| formula | case | functional | remark | log K at 25 °C |
|---|---|---|---|---|
| uptake of one C$_4$H$_6$O$_4$ molecule by [Hf(OH)$_4$(H$_2$O)$_2$](aq) to produce [Hf(C$_4$H$_4$O$_4$)(OH)$_2$(H$_2$O)$_2$](aq) with loss of 2 H$_2$O | ligand, in any protonation state: succinate | ωB97M-V/C-PCM//B3LYP-D4 with no outer waters | not checked against measurements, and ωB97M-V/SMD's mean absolute error on binding constants is 9.3 log units | 6.2 |